Simulation summary

formula; case; theory; remark; result
amorphous SiO2 with 4.1×10¹⁴ OH/cm²; "reaction O-H* + MoO2Cl2 → O-MoO2Cl* + HCl at a full inhibitor layer of phenylphosphonic acid (bound by PhPO3H2 + OH* → PC6H6O3* + H2O; 3.4 per nm²), 1.45 nm² slab cell, gas phase at 10 Pa"; transition-state theory on r2SCAN+rVV10; "not checked against measurements; a higher saddle may lie on the way; a surface atom is drawn up, over an unknown barrier; an unconfirmed saddle; one patch of a glass that a learned potential made; the slab has a lower form; with estimated vibrations"; "log10 of the prefactor of the reaction from the adsorbed state in s⁻¹ (400 °C) 13.2; log10 of the rate constant of the reaction from the adsorbed state in s⁻¹ (400 °C) -4.4"
Cu (100), bare; "reaction MoCl5 → MoCl4* + Cl* at a full inhibitor layer of (dimethylamino)trimethylsilane (bound by SiMe3(NMe2) → SiC5H14N* + ½ H2; 2.0 per nm²), slab cell with a surface area of 1.01 nm²"; r2SCAN+rVV10; an unconfirmed saddle; "reacting Mo-Cl distance at the transition state 2.94 Å; reacting Cl-Cu distance at the transition state 2.29 Å"
amorphous HfO2 with 6.7×10¹⁴ OH/cm²; "reaction [C6H6N]* + LaCp3 → C5H5* + [C6H6N]La(C5H5)2 (LaCp3 = tris(cyclopentadienyl)lanthanum) at a full inhibitor layer of aniline (bound by aniline + OH* → C6H6N* + H2O; 4.2 per nm²), slab cell with a surface area of 1.19 nm²"; r2SCAN+rVV10; "not checked against measurements; from a constrained structure, not a true saddle; one patch of a glass that a learned potential made; the constraint may raise the top"; "transition-state energy (relative to the separated reactants) 1.37 eV; activation barrier (from the adsorbed state) 2.32 eV"
W (110), bare; "MoF6 adsorbed on a full inhibitor layer of aniline (bound by aniline → C6H6N* + ½ H2; 2.7 per nm²), less one molecule per cell,, 1.48 nm² slab cell, gas phase at 10 Pa"; transition-state theory on rev-vdW-DF2//r2SCAN+rVV10; "not checked against measurements; with estimated vibrations"; log10 of the equilibrium fractional coverage by the intact molecule, ignoring reactions (400 °C) 0.0
bare Ru(0001); "reaction CH3S* + H2O → MeSH + OH* at a full inhibitor layer of methanethiol (bound by MeSH → CH3S* + ½ H2; 6.3 per nm²), 1.57 nm² cell"; RPBE//r2SCAN+rVV10; "r2SCAN+rVV10 missed its lab check on layers' densities and losses; a higher saddle may lie on the way"; "activation barrier (from the adsorbed state) 1.29 eV; transition-state energy (relative to the separated reactants) 1.27 eV"
bare TiN(100); "reaction Ru(tmm)(CO)3 → Ru(tmm)(CO)2* + CO* (Ru(tmm)(CO)3 = tricarbonyl(trimethylenemethane)ruthenium) at a full inhibitor layer of octylphosphonic acid (bound by OctPO3H2 → PC8H18O3* + ½ H2; 5.0 per nm²), 1.78 nm² cell, gas at 10 Pa"; transition-state theory on r2SCAN+rVV10; "not checked against measurements; from a constrained structure, not a true saddle; with estimated vibrations"; "log10 of the prefactor of the reaction from the adsorbed state in s⁻¹ (250 °C) 11.3; log10 of the rate constant of the reaction from the adsorbed state in s⁻¹ (250 °C) -37.5"